[BEEF-vdW] Ge1 O1 S1 (Cm): energy of mixing from GeS2 and GeO2 in the P63mc structure = 91.83 meV/atom